Calculated properties

Task: estimate the PBEsol+DMFT result for MoP2 (molybdenum diphosphide) [Cmc2_1] ((001)-plane biaxial strain: -0.8%).
Answer: largest persistent d-electron local moment in the paramagnet 0.000 μB, largest equal-time local magnetic moment of any d shell 1.703 μB and quasiparticle mass renormalisation 1.077

Task: estimate the PET-MAD-S 1.6 (machine-learned potential) result for MgSnBr6 [P312].
Answer: lowest zone-center optical phonon frequency (negative if imaginary) 64.68 cm^-1

Q: What does DFT (r2SCAN) give for LaRuPb [P4/nmm]?
A: The formation enthalpy is -0.4 eV/atom.

Q: What does rVV10 give for IrOBr [Pmmn]?
A: The cell volume per atom is 19 Å³/atom.

Task: estimate the DFT (PBEsol) result for GeZr3O8 [P-4m2].
Answer: ρ_calc 6.031 g/cm³, mean nearest-neighbour (NN) spacing 2.013 Å, unit-cell edge length a 3.522 Å, c lattice constant 10.53 Å and mean bond length between the Ge site and its 4 nearest neighbours 1.969 Å

Task: estimate the PET-OMat-S (machine-learned potential) result for Cs3TaSe4 [I-42m] (at 1.5 GPa).
Answer: cell volume per atom 47 Å³/atom

Task: estimate the DFT (r2SCAN) result for WCoSi [F-43m].
Answer: DOS within ~0.2 eV of E_F 1.375 states/eV per atom and avg. Fermi velocity v_F 2.329 10⁵ m/s

Task: estimate the M06-SX result for CuHgAlTe3 [Cm].
Answer: calculated lowest direct bandgap 1.286 eV

Task: estimate the DFT (r2SCAN) result for Ir8Te5S7 [P1] (+2.4% biaxial strain in (001), no Poisson relaxation).
Answer: onset of the high-absorption region (α ≥ 10/μm) 1.024 eV, 589 nm reflectivity 48.45 %, refractive index n (λ = 589 nm) 4.127, extinction coefficient at 589 nm 2.395, refractive index n (λ = 193 nm) 1.754 and extinction coefficient at 193 nm 2.093

Q: What does SevenNet-l3i5 (machine-learned potential) give for Ba2SiGeTe6 [P-1] (P-1-ordered, unlike-pair fraction 100%)?
A: The shear sound speed (polycrystalline) is 1.080 km/s and the elastic-constant Debye temperature T_D is 106.1 K.

Q: What does DFT (PBEsol) give for Au3AgIn3Sb2 [I-4m2] (-3% biaxial strain in the (110) plane, other dimensions held)?
A: The DOS within ~0.2 eV of E_F is 0.264 states/eV per atom, the strain energy per atom is 24.54 meV atom⁻¹ and the mean in-plane stress σ_∥ (positive = tensile) is -6.068 GPa.

Task: estimate the HSE06+D3(BJ) result for CH4N2O [P4/nmm].
Answer: cell volume per atom 9 Å³/atom

Q: What does DFT (r2SCAN) give for Cu2HgGeSe3Te [Cm]?
A: The DOS within ~0.4 eV of E_F is 0.125 states/eV per atom.

Q: What does hybrid DFT (HSE06) give for K2SrCdSb2 [P-4m2]?
A: The ρ_calc is 3.879 g/cm³, the mean nearest-neighbour (NN) spacing is 3.310 Å, the unit-cell edge length a is 5.128 Å, the c lattice constant is 8.495 Å and the mean bond length between the K site and its 9 nearest neighbours is 3.866 Å.

Q: What does DFT (r2SCAN) give for Mo3RuCN [Imm2] (-0.5% uniaxial strain along [100]) (remark: doubtful: the average over energy may be far from the value at the Fermi level itself, and can even change the other way)?
A: The DOS within ~0.2 eV of E_F is 0.637 states/eV per atom.

Task: estimate the DFT (PBEsol) result for Ba2Cu2Cd2Te5 [P1] (P1 order with 56% unlike pairs).
Answer: calculated electronic band gap 0.6 eV